Calculated properties

Formula, Symmetry, System, Method, Result
Hg7S2Se2Te3, "R3m, #160", -, DFT-PBEsol, enthalpy of formation -0.14 eV atom⁻¹
MnSeSN3Cl2, P-1, -, rev-vdW-DF2, volume 18.5 A^3/atom
MoCo2Pt, "I4/mmm, #139", under an applied pressure of 5 GPa, DFT (LDA), average DOS within approximately ±0.4 eV of the Fermi level 1.231 states/eV per atom; max. atomic spin moment m_s 0.485 μ_B
RbCrSe2O8, "P-3, #147", lattice parameters set to RbCrS2O8 values, DFT-HSE06, theoretical bandgap energy 4.99 eV